Computed values

TiRuAl (Amm2)
functional: LDA
density of states N(E) averaged over approximately EF ± 0.4 eV: 1.044 states/eV per atom

TiAsS4 (P2/m, No. 10)
functional: PBEsol+DMFT
largest paramagnetic-state d-shell local moment at long times: 0.087 μB
instantaneous d-shell moment (maximum over sites): 1.452 μB
ratio of the quasiparticle effective mass to the band mass: 1.048

GaInPAs (I-4m2, No. 119)
functional: PBEsol
energy relative to the ordered Pmm2 structure: 9.694 meV/atom

TaTiCo2 (P4/mmm), -3% uniaxial strain along [001]
functional: HLE17
density of states N(E) averaged over approximately EF ± 0.2 eV: 1.345 states/eV per atom
avg. Fermi velocity vF: 3.140 10⁵ m/s